Computed values

Crystal; Space group; System; Functional; Result
karrooite (magnesium dititanate); Cmcm; +1% biaxial strain in the (001) plane; rigid-ion Morse (force field); "strain energy 2.447 meV/atom; ⟨σ_∥⟩ (tension positive) 3.313 GPa"
Cu₄NH; P4̄3m; -2.4% biaxial strain in the (001) plane; DFT-PBEsol; "strain energy 1.786 meV/atom; ⟨σ_∥⟩ (tension positive) -1.099 GPa"
silver iodide (AgI); F4̄3m; +3% biaxial strain in the (001) plane, other dimensions held; PET-OMAD-S (machine-learned potential); "strain energy 11.46 meV/atom; ⟨σ_∥⟩ (tension positive) 1.687 GPa"
rutile TiO2; P42/mnm; +1.5% biaxial strain in the (001) plane; PET-MAD-S 1.6 (machine-learned potential); "strain energy 4.993 meV/atom; ⟨σ_∥⟩ (tension positive) 4.987 GPa"
MgSnAs2; R3m; +1.5% uniaxial strain along [11-20]; DFT-PBEsol; "strain energy 0.952 meV/atom; axial stress under uniaxial loading (tensile positive) 0.744 GPa"
GeSi₃; R3m; -3% biaxial strain in the (0001) plane; PET-OMat-S (machine-learned potential); "strain energy 24.13 meV/atom; ⟨σ_∥⟩ (tension positive) -6.306 GPa"
Fe₇Ni; Im3̄m; -1.5% uniaxial strain along [110]; MACE-MPA-0 (machine-learned potential); "strain energy 1.946 meV/atom; axial stress under uniaxial loading (tensile positive) -3.457 GPa"
Sn₂GeSi₅; Cm; -1% uniaxial strain along [100]; MACE-MPA-0 (machine-learned potential); "strain energy 0.679 meV/atom; axial stress under uniaxial loading (tensile positive) -0.895 GPa"
B20 nickel monosilicide; -; +2% biaxial strain in the (001) plane; PET-OMat-S (machine-learned potential); "strain energy 4.333 meV/atom; ⟨σ_∥⟩ (tension positive) 3.192 GPa"
Hg5S2Se2Te; Imm2; +3% shear strain between [010] and [100]; DFT-PBEsol; "strain energy 0.601 meV/atom; shear stress τ 0.229 GPa"
marcasite iron disulfide; Pnnm; +3% biaxial strain in the (001) plane, other dimensions held; DFT (r2SCAN); "strain energy 26.52 meV/atom; ⟨σ_∥⟩ (tension positive) 10.12 GPa"
Al₃P₂As; P3m1; -0.5% uniaxial strain along [0001]; DFT-PBE; "strain energy 0.236 meV/atom; axial stress under uniaxial loading (tensile positive) -0.715 GPa"